{"formula": "alpha-MoSi2", "sg": "I4/mmm, No. 139", "case": "cell and coordinates from the r²SCAN meta-GGA", "xc": "LAK", "⟨vF⟩ [×10⁵ m/s]": 6.40}